{"compound": "gas-phase ion-pair formation e⁻ + MoCpMe(CO) → MoMe(CO)⁺ + Cp⁻ + e⁻", "method": "r²SCAN-D4//ωB97X-D3(BJ)", "remark": "not checked against measurements; a ground state's spin is unsure", "thermochemical reaction threshold ΔE(0 K) [eV]": 9.07}
{"compound": "the gas-phase dissociative electron attachment e⁻ + Ge(OEt)3 → Ge(OEt)2⁻ + OEt", "method": "PBE0-D3(BJ)//ωB97X-D3(BJ)", "remark": "not checked against measurements; a structure keeps a stray imaginary mode", "thermochemical reaction threshold ΔE(0 K) [eV]": 1.08}
{"compound": "gas-phase dissociative electron attachment e⁻ + HtBu-amd → CH3C(NH)NC(CH3)3 + tBu⁻", "system": "parent molecule: N,N'-di-tert-butylacetamidine", "method": "B2GP-PLYP-D3(BJ)//ωB97X-D3(BJ)", "remark": "not checked against measurements", "thermochemical reaction threshold ΔE(0 K) [eV]": 3.47}
{"compound": "gas-phase DEA reaction CHFBr2 + e⁻ → CFBr2 + H⁻", "method": "CCSD(T)//ωB97X-D3(BJ)", "remark": "not checked against measurements", "thermochemical reaction threshold ΔE(0 K) [eV]": 3.39}
{"compound": "gas-phase ion-pair formation e⁻ + Rh(allyl) → Rh⁺ + allyl⁻ + e⁻", "method": "B2GP-PLYP-D3(BJ)//ωB97X-D3(BJ)", "remark": "not checked against measurements; an atom's spin-orbit lowering may be too small", "thermochemical reaction threshold ΔE(0 K) [eV]": 10.23}
{"compound": "gas-phase DEA pathway from Hf(NH2)3 to the fragment anion NH2⁻ and its neutral counterpart Hf(NH2)2", "method": "CCSD(T)//ωB97X-D3(BJ)", "remark": "not checked against measurements; the spin-orbit correction may lower a closed shell slightly too much", "thermochemical reaction threshold ΔE(0 K) [eV]": 3.46}
{"compound": "gas-phase EI fragmentation pathway BCl(OH)2 + e⁻ → [BCl(OH)]⁺ + OH + 2e⁻", "method": "r²SCAN-D4//ωB97X-D3(BJ)", "remark": "not checked against measurements", "thermochemical reaction threshold ΔE(0 K) [eV]": 13.24}
{"compound": "the gas-phase dissociative ionization e⁻ + WOCl4(NCMe) → WOCl3(NCMe)⁺ + Cl + 2 e⁻", "system": "NCMe: acetonitrile", "method": "PBE0-D3(BJ)//ωB97X-D3(BJ)", "remark": "not checked against measurements", "thermochemical reaction threshold ΔE(0 K) [eV]": 9.97}
{"compound": "process GeClBr(g) + e⁻ → GeCl(g) + Br⁺(g) + 2e⁻", "method": "ωB97M-V//ωB97X-D3(BJ)", "remark": "not checked against measurements", "thermochemical reaction threshold ΔE(0 K) [eV]": 15.09}
{"compound": "the gas-phase ion-pair formation e⁻ + AlMe2(SH) → AlMe2⁺ + SH⁻ + e⁻", "method": "CCSD(T)//ωB97X-D3(BJ)", "remark": "not checked against measurements", "thermochemical reaction threshold ΔE(0 K) [eV]": 8.14}
{"compound": "the gas-phase ion-pair formation e⁻ + ZrCl(OMe)3 → Zr(OMe)3⁺ + Cl⁻ + e⁻", "method": "ωB97M-V//ωB97X-D3(BJ)", "remark": "not checked against measurements", "thermochemical reaction threshold ΔE(0 K) [eV]": 7.49}
{"compound": "Cl-loss channel forming CN⁻ in DEA to gaseous ClCN", "system": "parent molecule: cyanogen chloride", "method": "PBE0-D3(BJ)//ωB97X-D3(BJ)", "remark": "not checked against measurements", "thermochemical reaction threshold ΔE(0 K) [eV]": 0.70}